rev-vdW-DF2 predicts that orthorhombic AlRu₆Zr₅ (space group Immm) has a density of states within about 0.4 eV of the Fermi energy of 0.303 states/eV per atom.
PBEsol gives monoclinic In₁₁CdSc₂Y₂ (space group Cm) (near pair) a density of states within about 0.4 eV of the Fermi energy of 0.420 states/eV per atom.
HSE06 gives monoclinic SnTi₂In₃O₆ (space group C2/m) (remark: doubtful: the cell isn't fully relaxed) a density of states within about 0.4 eV of the Fermi energy of 0.151 states/eV per atom, a spin polarization near EF of 52.72 %, a frequency of the highest optical mode at Γ in the computed cell of 600.9 1/cm, a largest on-site spin moment of 0.955 μB and an alloy formation enthalpy from the R3̄m parent compounds InSnO₂ and InTiO₂ of -113.6 meV per atom.
TM predicts that v(V)⁰ (8-fold site) in tetragonal Pd₂V₃ (space group I4/mmm) (supercell size: 25 atoms) has a density of states within about 0.4 eV of the Fermi energy of 0.918 states/eV per atom.
r2SCAN+SOC predicts that In(Hg) (4-fold site) in tetragonal Hg₁₉Cs₅ (space group I4/m) (1 of 19 replaced) has a density of states within about 0.4 eV of the Fermi energy of 0.443 states/eV per atom.
BEEF-vdW gives hexagonal Y₄As₃Te (space group P6₃/mmc) a density of states within about 0.4 eV of the Fermi energy of 0.263 states/eV per atom.
HSE06 predicts that Ta(Zr) in orthorhombic Al₃Au₂RhZrHf₂ (space group Amm2) (1 of 4 replaced) has a density of states within about 0.4 eV of the Fermi energy of 0.363 states/eV per atom.
r2SCAN+rVV10 gives Hf(Ir) in Ir (1 of 27 replaced) a density of states within about 0.4 eV of the Fermi energy of 0.861 states/eV per atom.
HSE06 gives Au(Pd) in L12 Pd₃Fe (1 of 24 replaced) a density of states within about 0.4 eV of the Fermi energy of 0.366 states/eV per atom, a spin polarization near EF of -25.03 % and a largest on-site spin moment of 3.836 μB.
r²SCAN gives V(Bi)⁰ in trigonal Bi₂PdY₆ (space group P31m) (supercell size: 27 atoms) a density of states within about 0.4 eV of the Fermi energy of 1.183 states/eV per atom.
WC gives C(N) (next to 3 Nb, 1 Ta and 2 Zr) in orthorhombic ordered ZrTa₀.₂₅Nb₀.₇₅N₂ (space group Amm2) (1 of 16 replaced) a density of states within about 0.4 eV of the Fermi energy of 0.402 states/eV per atom.
OFR2 gives V(Ga)⁰ in trigonal GaRhMg (space group P31m) (supercell size: 27 atoms) a density of states within about 0.4 eV of the Fermi energy of 0.411 states/eV per atom.